DFT results

- Sn₉Cu₆Rh₁₄ (C2/m, no. 12): r²SCAN formation energy -0.36 eV per atom
- L21 AlVNi₂: r²SCAN volume 11.9 Å³ per atom